Computed values

PBEsol ΔSCF on r2SCAN+rVV10 geometries run on pristine am-InGaZnO₄ surface, N atom (bonded to 2 C and Si, and to Zn of the surface) of intact adsorbed SiMe3(NMe2), coverage 0.86 per nm² (remark: its lab check passed, but had no case like this; one small patch, and a learned potential made the glass) finished: binding energy E_b of the nitrogen 1s level with respect to the vacuum level of the surface without adsorbates (calibrated to one measured line) = 405.40 eV